RhNiTa6 (Pm-3); DFT (r2SCAN); mean atoms-in-molecules (AIM) basin volume for Ta: 16.1 Å3; mean atoms-in-molecules (AIM) basin volume for Ni: 15.9 Å3; mean atoms-in-molecules (AIM) basin volume for Rh: 20.3 Å3
Ca6PdO8 (Fm-3m); r2SCAN shifted to the HSE06 gap; direct-transition absorption onset at α = 10 × 10⁴ cm⁻¹: 4.41 eV; absorption coefficient at 589 nm from direct transitions: 0.00 per μm; ideal solar cell efficiency for a 0.5 μm thick absorber with direct absorption only: 0.5 %